Simulation summary

Within r2SCAN+rVV10, a C atom (bonded to 2 H, O and C) of intact adsorbed EtOH on amorphous HfO2 with a surface fluorine density of 6.7 nm⁻² (coverage 0.84 per nm²) (remark: one small patch, and a learned potential made the glass; the surface is metastable, as it has a lower form; a bond of the surface opens) is found to have an interatomic distance between bonded C and H atoms of 1.09 angstrom, an interatomic distance between bonded C and O atoms of 1.45 angstrom, a bond distance R(C–C) of 1.51 angstrom and a z − z(top heavy atom of the adsorbate-free surface) of 0.5 angstrom.